First-principles data

Compound  Symmetry  Method  Remark  Lowest zone-centre optic mode frequency (negative when imaginary) [cm-1]
Ni2Fe3Mn2  C2/m  MEAM (force field)  not the ground state  111.4
GaFe4Ti3  P4/mmm  GGA-PBEsol  -  94.65
Ba8AuIn2  C2/m  GGA-PBEsol  -  24.02
Al2ZnY8  C2/m  SevenNet-l3i5 (machine-learned potential)  doubtful: it relaxed to a cell whose proportions differ from the given one's by over 8%  25.98
La3Sb2S  P-3m1  PET-OMat-S (machine-learned potential)  -  69.56
PdIrSi2  Pmc2_1  GGA-PBEsol  -  93.02
MoTi2Mg  P4/mmm  optPBE-vdW  -  124.8
IrPTe  Pca2_1  GGA-PBEsol  -  111.2
Cs2BiF6  Fm-3m  SevenNet-0 (machine-learned potential)  -  -62.53
Pt4Co  R-3m  r²SCAN  -  42.34
ZrTl2Cl4Br2  C2/m  PET-OMat-S (machine-learned potential)  -  10.02
Au5MgSr  I-4m2  GGA-PBEsol  -  51.43
PdPt4Fe  P4/mmm  r²SCAN  doubtful  52.14
Ba3Se2Po  P-3m1  GGA-PBEsol  -  53.66
HfMnAu4  P4/mmm  SevenNet-0 (machine-learned potential)  -  48.32
RbGeF2Cl  P21/m  PET-MAD-S 1.6 (machine-learned potential)  -  33.86
Pd6SnSb2  P-62m  GGA-PBEsol  -  55.38
ordered In0.8Ga0.2P0.8As0.2  I-4m2  GGA-PBEsol  -  45.79
Pd8SbTe2  C2/m  PET-OMat-S (machine-learned potential)  -  47.39
ordered Sr0.5Ca0.5ZnSn  P3m1  r²SCAN  doubtful: it relaxed to a cell whose proportions differ from the given one's by over 8%  35.87
Ag3Sc2Mg2  R-3m  PET-OMat-S (machine-learned potential)  -  61.40
Zn4Ni5Cr  P4/mmm  MACE-MPA-0 (machine-learned potential)  -  66.11
VMnRbBr6  P312  GGA-PBEsol  -  42.12
Cu5Pt4  I4/mmm  MEAM (force field)  -  74.78